First-principles data

When barium strontium silver oxide (BaSr2Ag3O6) in C2/m, monoclinic is calculated with optB88-vdW, the calculated bandgap is 0.00 eV.
We ran DFT-PBEsol on BaTa2Sb2O11 in Cm, monoclinic and found that its calculated bandgap is 2.36 eV.
We ran DFT-HSE06 on WOCl4 in I4 and found that its calculated bandgap is 2.91 eV.
When TaMo3S7Se in P3m1, trigonal is calculated with HSE06+D3(BJ), the calculated bandgap is 0.00 eV.